First-principles data

r²SCAN+rVV10 run on Ru_4/1T-SnS2 (monolayer), without surface reaction (remark: this method missed its lab check; rests on an intact structure that is metastable against reacting with the surface; the flat form isn't level) finished: energy of the heaped or upright form less the flat-lying form = 1.98 eV